Formula & Case & Theory & Remark & Result \\
\hline
gaseous Bi(NH2)2 & name: diamidobismuth & ωB97M-V//ωB97X-D3(BJ) & not checked against measurements & vertical ionization potential 6.98 eV; adiabatic ionization energy 6.59 eV; EA (vertical) 0.61 eV; adiabatic electron affinity (AEA) 1.15 eV; negative-ion vertical detachment energy 1.30 eV \\
gaseous ZnCl(hfac) & name: chloro(hexafluoroacetylacetonato)zinc & PBE0-D3(BJ)//ωB97X-D3(BJ) & not checked against measurements & vertical ionization potential 10.30 eV; adiabatic ionization energy 9.98 eV; EA (vertical) 1.79 eV; adiabatic electron affinity (AEA) 2.29 eV; negative-ion vertical detachment energy 2.76 eV \\
gaseous SeO & name: selenium monoxide & CCSD(T)//ωB97X-D3(BJ) & not checked against measurements & vertical ionization potential 9.86 eV; adiabatic ionization energy 9.86 eV; EA (vertical) 1.25 eV; negative-ion vertical detachment energy 1.49 eV \\
gaseous GaMe(NMe2)2 & name: bis(dimethylamido)(methyl)gallium & ωB97M-V//ωB97X-D3(BJ) & - & vertical ionization potential 7.63 eV \\
gaseous SbF2 & name: antimony difluoride & ωB97M-V//ωB97X-D3(BJ) & not checked against measurements & vertical ionization potential 8.76 eV; adiabatic ionization energy 8.65 eV; EA (vertical) 1.24 eV; adiabatic electron affinity (AEA) 1.41 eV; negative-ion vertical detachment energy 1.52 eV \\
gaseous Ti(NMe2)(OH)3 & name: (dimethylamido)trihydroxotitanium & r2SCAN-D4//ωB97X-D3(BJ) & not checked against measurements & vertical ionization potential 8.11 eV; adiabatic ionization energy 7.32 eV; adiabatic electron affinity (AEA) 0.07 eV; negative-ion vertical detachment energy 0.67 eV \\
gaseous Sc(OMe)3 & name: trimethoxoscandium & B2GP-PLYP-D3(BJ)//ωB97X-D3(BJ) & not checked against measurements & vertical ionization potential 9.22 eV; adiabatic ionization energy 8.98 eV; adiabatic electron affinity (AEA) 0.22 eV; negative-ion vertical detachment energy 0.45 eV \\
gaseous MgH(NMe2) & name: (dimethylamido)hydridomagnesium & ωB97M-V//ωB97X-D3(BJ) & not checked against measurements & vertical ionization potential 7.52 eV; adiabatic ionization energy 7.26 eV; adiabatic electron affinity (AEA) 0.15 eV; negative-ion vertical detachment energy 0.69 eV \\
gaseous SnHBr3 & name: tribromohydridotin & ωB97M-V//ωB97X-D3(BJ) & not checked against measurements & vertical ionization potential 10.84 eV; adiabatic ionization energy 10.11 eV; EA (vertical) 0.72 eV; adiabatic electron affinity (AEA) 2.04 eV; negative-ion vertical detachment energy 3.19 eV \\
gaseous SH(OEt) & name: ethoxohydridosulfur & r2SCAN-D4//ωB97X-D3(BJ) & not checked against measurements & vertical ionization potential 9.22 eV; adiabatic ionization energy 8.45 eV; adiabatic electron affinity (AEA) 0.60 eV; negative-ion vertical detachment energy 2.36 eV \\
gaseous ZnHMe & name: hydrido(methyl)zinc & ωB97M-V//ωB97X-D3(BJ) & not checked against measurements & vertical ionization potential 10.06 eV; adiabatic ionization energy 9.50 eV \\
gaseous MoOCl(OH) & name: chloro(hydroxo)oxomolybdenum & r2SCAN-D4//ωB97X-D3(BJ) & not checked against measurements & vertical ionization potential 8.70 eV; adiabatic ionization energy 8.41 eV; EA (vertical) 1.25 eV; adiabatic electron affinity (AEA) 1.49 eV; negative-ion vertical detachment energy 1.61 eV \\
gaseous Rh(Me-amd) & name: (N,N'-dimethylacetamidinato)rhodium & ωB97M-V//ωB97X-D3(BJ) & not checked against measurements; a ground state's spin is unsure & vertical ionization potential 6.40 eV; adiabatic ionization energy 6.29 eV; adiabatic electron affinity (AEA) 0.26 eV; negative-ion vertical detachment energy 0.41 eV \\
gaseous IrF & name: iridium monofluoride & PBE0-D3(BJ)//ωB97X-D3(BJ) & not checked against measurements; includes a large, rough spin-orbit shift & vertical ionization potential 9.39 eV; adiabatic ionization energy 9.34 eV; EA (vertical) 1.58 eV; adiabatic electron affinity (AEA) 1.73 eV; negative-ion vertical detachment energy 2.02 eV \\
gaseous Ga(NMe2) & name: (dimethylamido)gallium & r2SCAN-D4//ωB97X-D3(BJ) & this method's mean absolute error is over its lab check's limit & vertical ionization potential 7.82 eV \\
gaseous MnS2 & name: manganese disulfide & r2SCAN-D4//ωB97X-D3(BJ) & not checked against measurements & vertical ionization potential 9.05 eV; IP_ad (cation rearranges during geometry optimization) 8.45 eV; EA (vertical) 3.13 eV; adiabatic electron affinity (AEA) 3.15 eV; negative-ion vertical detachment energy 3.08 eV \\
gaseous HfHF & name: fluorohydridohafnium & CCSD(T)//ωB97X-D3(BJ) & not checked against measurements & vertical ionization potential 7.47 eV; adiabatic ionization energy 7.25 eV; EA (vertical) 0.67 eV; adiabatic electron affinity (AEA) 0.73 eV; negative-ion vertical detachment energy 0.85 eV \\
gaseous Cu(vtms) & name: (vinyltrimethylsilane)copper & CCSD(T)//ωB97X-D3(BJ) & not checked against measurements & vertical ionization potential 5.92 eV; IP_ad (cation rearranges during geometry optimization) 5.36 eV; EA (vertical) 0.49 eV; EA (adiabatic, anion made up of loosely associated fragments) 1.03 eV; vertical detachment energy of the anion (weakly bound fragments) 1.45 eV \\
gaseous In(Me-amd) & name: (N,N'-dimethylacetamidinato)indium & r2SCAN-D4//ωB97X-D3(BJ) & not checked against measurements & vertical ionization potential 7.17 eV; adiabatic ionization energy 6.88 eV \\
gaseous Si(OMe)3(OCH2CF3) & name: trimethoxy(2,2,2-trifluoroethoxy)silane & PBE0-D3(BJ)//ωB97X-D3(BJ) & not checked against measurements & vertical ionization potential 10.13 eV; adiabatic ionization energy 9.50 eV \\
gaseous OsF3 & name: osmium trifluoride & r2SCAN-D4//ωB97X-D3(BJ) & not checked against measurements & vertical ionization potential 10.19 eV; adiabatic ionization energy 9.50 eV; EA (vertical) 2.05 eV; adiabatic electron affinity (AEA) 2.44 eV \\
gaseous BH3 & name: borane & PBE0-D3(BJ)//ωB97X-D3(BJ) & - & vertical ionization potential 13.02 eV; adiabatic ionization energy 11.75 eV \\
gaseous W(PF3)3 & name: tris(trifluorophosphine)tungsten & r2SCAN-D4//ωB97X-D3(BJ) & not checked against measurements & vertical ionization potential 8.57 eV; adiabatic ionization energy 8.12 eV; EA (vertical) 2.10 eV; adiabatic electron affinity (AEA) 2.32 eV; negative-ion vertical detachment energy 2.46 eV \\
gaseous SiCl2(OH)2 & name: dichlorodihydroxysilane & r2SCAN-D4//ωB97X-D3(BJ) & not checked against measurements & vertical ionization potential 11.00 eV; adiabatic ionization energy 10.74 eV; adiabatic electron affinity (AEA) 0.31 eV; negative-ion vertical detachment energy 2.83 eV \\
gaseous LaCl2(NHMe) & name: dichloro(methylamido)lanthanum & CCSD(T)//ωB97X-D3(BJ) & not checked against measurements & vertical ionization potential 9.01 eV; adiabatic ionization energy 8.08 eV; EA (vertical) 0.88 eV; adiabatic electron affinity (AEA) 0.98 eV; negative-ion vertical detachment energy 1.11 eV \\
gaseous V(OH) & name: hydroxovanadium & r2SCAN-D4//ωB97X-D3(BJ) & not checked against measurements & vertical ionization potential 7.10 eV; adiabatic ionization energy 6.95 eV; EA (vertical) 0.49 eV; adiabatic electron affinity (AEA) 0.51 eV; negative-ion vertical detachment energy 0.54 eV \\
gaseous IrH(PF3)3 & name: hydridotris(trifluorophosphine)iridium & r2SCAN-D4//ωB97X-D3(BJ) & not checked against measurements & vertical ionization potential 8.88 eV; adiabatic ionization energy 8.34 eV; EA (vertical) 1.27 eV; adiabatic electron affinity (AEA) 2.26 eV; negative-ion vertical detachment energy 3.24 eV \\
gaseous MgCl(SMe) & name: chloro(methanethiolato)magnesium & ωB97M-V//ωB97X-D3(BJ) & not checked against measurements & vertical ionization potential 9.06 eV; adiabatic ionization energy 8.80 eV; EA (vertical) 0.22 eV; adiabatic electron affinity (AEA) 0.87 eV; negative-ion vertical detachment energy 1.53 eV \\
gaseous SiMe2 & name: dimethylsilicon & ωB97M-V//ωB97X-D3(BJ) & not checked against measurements & vertical ionization potential 8.19 eV; adiabatic ionization energy 7.74 eV; EA (vertical) 0.19 eV; negative-ion vertical detachment energy 0.38 eV \\
gaseous RhMe(CO)3 & name: tricarbonyl(methyl)rhodium & r2SCAN-D4//ωB97X-D3(BJ) & not checked against measurements & vertical ionization potential 8.50 eV; adiabatic ionization energy 8.42 eV; EA (vertical) 1.00 eV; adiabatic electron affinity (AEA) 1.27 eV; negative-ion vertical detachment energy 1.34 eV \\
gaseous MoCl5(SMe) & name: pentachloro(methanethiolato)molybdenum & ωB97M-V//ωB97X-D3(BJ) & not checked against measurements; far from the other functionals; spin-contaminated & vertical ionization potential 9.18 eV; negative-ion vertical detachment energy 4.90 eV \\
gaseous CH2=CF & name: 1-fluorovinyl radical & CCSD(T)//ωB97X-D3(BJ) & not checked against measurements & vertical ionization potential 10.54 eV; EA (vertical) 0.76 eV; negative-ion vertical detachment energy 2.14 eV \\